Simulation summary

ordered Zn₀.₅Hg₀.₅Se₀.₅Te₀.₅ (Pmm2, orthorhombic), (100)-plane biaxial strain: +1% by PBE → d_max from Se to its first coordination shell 2.742 Å, strain perpendicular to the (100) plane -0.806 %